At the GGA-PBEsol level, In4Al4PAs7 (R3m) (remark: without LO-TO splitting) shows a highest-frequency Γ mode without LO–TO splitting of 428 cm⁻¹.